Calculations on Mo diffusing by the vacancy mechanism in ruthenium monosilicide (RuSi) (#221) (on Ru's site, paired with a vacancy of Ru) with DFT (r2SCAN) yield a Bader charge of Mo (in the lowest state) of 0.05 e, a magnetic moment of Mo (in the lowest state) of 0 μB, a relaxation volume (in the lowest state) of -3.5 Å³, a shortest Mo-Si distance (in the lowest state) of 2.52 Å and a shortest Mo-Ru distance (in the lowest state) of 2.96 Å.
Calculations on a complex of substitutional F on the S site and substitutional P on the S site in 2H-moly disulfide (2H polytype, at the measured lattice, charge 0, atom: Mo with 1 F at 2.23 Å, 4 S at 2.37 to 2.40 Å and 1 P at 2.41 Å, 2.2 Å from the defect) with DFT (r2SCAN) yield a Bader charge of Mo (ground state) of 1.21 e and a change in the Bader charge of Mo (from the perfect crystal) of -0.05 e.
Calculations on an interstitial Mo solute atom in hydrogenated amorphous silicon carbonitride SiCN:H (21% H) (charge +1, mean over cells' lowest sites) with DFT (r2SCAN) (remark: the glass is a bond-switching model; the guest binds to a flaw of the glass in some cells) yield a Bader charge of Mo of 1.09 e and a net spin moment of 1 μB.
Calculations on a Mo atom (in C12H31MoN4; bonded to 4 N, and to O of the surface) of reacted Mo(NtBu)2(NMe2)2 (turned into C12H31MoN4 (with H from the slab, on O)) on dimerized Si(100) (2×1) fully covered by OH/H pairs, one per dimer, with the OH groups in line along one side of the row (coverage 0.42 per nm²) with r2SCAN on r2SCAN+rVV10 geometries (remark: the surface is metastable, as it has a lower form; other products may be lower) yield a Bader charge of Mo (ground state) of 2.33 e.
Calculations on a Mo atom (bonded to 2 O and 2 Cl, and to O of the surface) of intact adsorbed MoO2Cl2 on hydroxylated monoclinic HfO₂(001) surface (7.6 bridging OH/nm²) (coverage 0.95 per nm²) with r2SCAN on r2SCAN+rVV10 geometries yield a Bader charge of Mo (ground state) of 2.58 e.
Calculations on a surface Mo atom (bonded to 2 O and 10 Mo, and to O of the adsorbate; 1.1 Å below the adsorbate-free surface's top heavy atom) beside reacted dicobalt hexacarbonyl tert-butylacetylene (rearranged) on Mo(110) surface with a 1/2 ML (2×1) oxygen overlayer in threefold sites (coverage 0.55 per nm²) with r2SCAN on r2SCAN+rVV10 geometries (remark: other products may be lower) yield a Bader charge of Mo (ground state) of 0.79 e and a Bader charge of Mo (with the core hole, counting its charge) of 0.32 e.
With DFT (r2SCAN), we obtain for a substitutional Mo dopant in gold (Au) (#225) a Bader charge of Mo of 1.09 e, a magnetic moment of Mo of 2.49 μB, a relaxation volume of 0.5 Å³ and a shortest Mo-Au distance of 2.89 Å.
With r2SCAN on r2SCAN+rVV10 geometries, we obtain for a Mo atom (in F6Mo; bonded to 6 F, and to O of the surface) of reacted MoF6 (turned into F6MoO (with O from the slab, on Ga)) on GaN(0001), with OH on three in four of the top Ga atoms and H2O on the rest (coverage 0.95 per nm²) (remark: the slab has an unscreened polarization field; the surface is metastable, as it has a lower form; other products may be lower; less sure, as electrons probably drifted into a level that the hole pulls down) a Bader charge of Mo (with the core hole, counting its charge) of 2.74 e and an adsorbate's gain of Bader electrons with the core hole (which overstates the charge transfer) of 0.65.